Calculated properties

compound & case & method & remark & result \\
\hline
capacitor at V = 0 (film: wurtzite Al0.75Sc0.25N (0001), both electrodes: TaC (111) with Ta termination) & t = 8 cation layers, ordered zigzag chains of minority cations, TaC (B1) strained to film, monodomain, abrupt interfaces, layers numbered along +P & r2SCAN+rVV10 & not checked against measurements & polar cation–anion off-centring along the film normal in cation layer 7 0.53 angstrom; polar cation–anion off-centring along the film normal in cation layer 8 0.51 angstrom \\
tetragonal P4mm BaTiO3(001) ferroelectric capacitor with Pt(001) electrodes under short-circuit boundary conditions & 13 cation planes thick, ending in TiO2, fcc Pt strained to fit the film, abrupt single-domain model, planes counted from the interface that the polarization points away from & r2SCAN+rVV10 & not checked against measurements & polar cation–anion off-centring along the film normal in cation layer 7 0.09 angstrom; polar cation–anion off-centring along the film normal in cation layer 8 0.07 angstrom; polar cation–anion off-centring along the film normal in cation layer 9 0.08 angstrom; polar cation–anion off-centring along the film normal in cation layer 10 0.06 angstrom; polar cation–anion off-centring along the film normal in cation layer 11 0.07 angstrom; polar cation–anion off-centring along the film normal in cation layer 12 0.05 angstrom \\
shorted ferroelectric capacitor with P4mm PbTiO3(001) meeting the terminal Ir plane of IrAl(001) at both interfaces & 16 cation planes thick, ending in TiO2 below and PbO above, CsCl-type IrAl strained to fit the film, abrupt single-domain model, polarized away from the top interface, planes counted from the interface that the polarization points away from & r2SCAN+rVV10 & not checked against measurements; the electrode is strained by up to 8.3% & polar cation–anion off-centring along the film normal in cation layer 7 0.38 angstrom; polar cation–anion off-centring along the film normal in cation layer 8 0.29 angstrom; polar cation–anion off-centring along the film normal in cation layer 9 0.38 angstrom; polar cation–anion off-centring along the film normal in cation layer 10 0.29 angstrom; polar cation–anion off-centring along the film normal in cation layer 11 0.38 angstrom; polar cation–anion off-centring along the film normal in cation layer 12 0.29 angstrom \\
shorted metal-insulator-metal capacitor with IrAl(110) electrodes and a wurtzite AlN(0001) dielectric & 8 cation planes thick, CsCl-type IrAl strained to fit the film, abrupt single-domain model, polarized from bottom to top, with one N moved from the film's outermost layer into the electrode at the bottom interface, one per 83 Å², neutral cell, planes counted from the interface that the polarization points away from & r2SCAN+rVV10 & not checked against measurements; the electrode is strained by up to 5.8%; an electrode reconstructed & polar cation–anion off-centring along the film normal in cation layer 7 0.59 angstrom; polar cation–anion off-centring along the film normal in cation layer 8 0.62 angstrom \\
capacitor at V = 0 (film: wurtzite AlN (0001), both electrodes: NiAl (001) with Al termination) & film thickness 8 cation planes, CsCl-type NiAl electrodes strained to the film, sharp interfaces, single domain, plane index increasing in the direction of P & r2SCAN+rVV10 & not checked against measurements; the electrode is strained by up to 6.0% & polar cation–anion off-centring along the film normal in cation layer 7 0.60 angstrom; polar cation–anion off-centring along the film normal in cation layer 8 0.63 angstrom \\
a shorted capacitor of tetragonal (P4mm) KNbO3 (001) between Pd(001) electrodes & 16 cation planes thick, ending in NbO2 below and KO above, fcc Pd strained to fit the film, abrupt single-domain model, polarized toward the top interface, planes counted from the interface that the polarization points away from & r2SCAN+rVV10 & not checked against measurements & polar cation–anion off-centring along the film normal in cation layer 7 0.18 angstrom; polar cation–anion off-centring along the film normal in cation layer 8 0.13 angstrom; polar cation–anion off-centring along the film normal in cation layer 9 0.18 angstrom; polar cation–anion off-centring along the film normal in cation layer 10 0.13 angstrom; polar cation–anion off-centring along the film normal in cation layer 11 0.18 angstrom; polar cation–anion off-centring along the film normal in cation layer 12 0.13 angstrom \\
a shorted capacitor of wurtzite AlN (0001) between SrO-ended SrVO3(001) electrodes & 8 cation planes thick, cubic perovskite SrVO3 strained to fit the film, single domain, planes counted from the interface that the polarization points away from & r2SCAN+rVV10 & not checked against measurements; an electrode reconstructed; an interface reacted & polar cation–anion off-centring along the film normal in cation layer 7 0.51 angstrom; polar cation–anion off-centring along the film normal in cation layer 8 0.44 angstrom \\
tetragonal P4mm PbZr0.5Ti0.5O3(001) ferroelectric capacitor with Al(001) electrodes under short-circuit boundary conditions & 17 cation planes thick, ending in (Zr,Ti)O2, ordered alloy, fcc Al strained to fit the film, abrupt single-domain model, planes counted from the interface that the polarization points away from & r2SCAN+rVV10 & not checked against measurements & polar cation–anion off-centring along the film normal in cation layer 7 0.38 angstrom; polar cation–anion off-centring along the film normal in cation layer 8 0.52 angstrom; polar cation–anion off-centring along the film normal in cation layer 9 0.39 angstrom; polar cation–anion off-centring along the film normal in cation layer 10 0.52 angstrom; polar cation–anion off-centring along the film normal in cation layer 11 0.39 angstrom; polar cation–anion off-centring along the film normal in cation layer 12 0.52 angstrom \\